1. RuBaTeO₆ [P312, trigonal]: r2SCAN+rVV10 average volume per atom 15.2 Å^3/atom
2. Pb₂TeO₅ [C2/m, monoclinic]: DFT-PBEsol compression modulus 37 GPa